Computed values

[LDA+SOC] hexagonal close-packed rhenium, +3% biaxial strain in the (10-10) plane, other dimensions held (remark: doubtful): mean Fermi velocity = 4.614 10⁵ m/s
[PBEsol] PtAgCu2 [I-4m2]: density of states within about 0.2 eV of the Fermi level = 0.352 states/eV per atom, mean Fermi velocity = 7.433 10⁵ m/s, shear modulus (Hill average) = 37.62 GPa, Young's modulus (Hill average) = 105.5 GPa, elastic constant C11 = 196.1 GPa, elastic constant C12 = 178.4 GPa
[PBE+rVV10L] α-molybdenum diboride [P6/mmm], on the lattice of NbB2: resistivity times mean free path, ρλ (in the basal plane) = 5.891 10⁻¹⁶ Ω m², resistivity times mean free path, ρλ (along c) = 4.546 10⁻¹⁶ Ω m²
[PBEsol] B₂NAs [P-4m2], +3% uniaxial strain along [110]: lowest optical phonon at the zone centre (negative if imaginary) = 295.4 cm⁻¹